First-principles data

formula, space group, system, theory, E_form [eV]
Li₂Mo₃Se₄, P1̄, "point defect V_Se×, Se-rich", r2SCAN, 3.35
ScTi5N4, C2/m, "neutral N vacancy, N-rich", r2SCAN, 4.28
Zn₂Sb₆Te₄Se₅S₂, P3̄m1, "point defect V_Zn×, Zn-rich", r²SCAN+rVV10, 2.86
Mg₆Sb₂Te₃, I4̄m2, "point defect V_Te×, Te-rich", r²SCAN+rVV10, 3.95
Ca₃Y₂SiS₄, C2/m, "point defect V_S×, S-rich", r2SCAN, 4.71
Ba₄Bi₂Se, I4̄2d, "point defect V_Se×, Se-rich", r2SCAN, 4.81
K₃Ni₂TaO₆, C2/m, "point defect V_O×, O-rich", r²SCAN+U, 6.04
Al₂Ti₄N₃, P3̄m1, "point defect V_Al×, Al-rich", r2SCAN, 2.20
GaSnO2, R-3m, "neutral Ga vacancy, Ga-rich", r2SCAN, 3.61
K4AlSe3, C2/m, "neutral Se vacancy, Se-rich", r²SCAN+rVV10, 4.16
Y₂CoOs₃Si₄, P4₂/nnm, "point defect V_Co×, Co-rich", r2SCAN, 1.76
BaSrPdTiO₆, F4̄3m, "point defect V_O×, O-rich", r²SCAN+rVV10, 2.03
Nd₃MnSi₅, P6̄2m, "point defect V_Mn×, Mn-rich", r2SCAN, 0.61
Sr₉Fe₅WO₂₁, Cm, "point defect V_O×, O-rich", r²SCAN+U, 0.94
ScIn₂TaO₆, P312, "point defect V_In×, In-rich", r2SCAN, 5.64
Mo₁₅Se₁₉, P6₃/m, "point defect V_Se×, Se-rich", r2SCAN, 2.46
ZnHf₂N₃, R3m, "point defect V_Zn×, Zn-rich", r2SCAN, -0.33
Ta₃Ir₂PtAl₂Sb, I4̄m2, "point defect V_Pt×, Pt-rich", r2SCAN, 5.90
Ca₂WTeO₈, I4̄, "point defect V_O×, O-rich", r2SCAN, 1.29
K₂CaOsO₆, Fm3̄m, "point defect V_O×, O-rich", r2SCAN, 1.51
distrontium nitride, R3̄m, "point defect V_N×, N-rich", r²SCAN+rVV10, 2.39
Sr₂SmSbO₆, P2₁/c, "point defect V_O×, O-rich", r2SCAN, 4.81
PbSnTe₂, R3̄m, "point defect V_Sn×, Sn-rich", r²SCAN+rVV10, 0.70
Ra₃SnSi₃Se, Cm, "point defect V_Se×, Se-rich", r²SCAN+rVV10, 4.63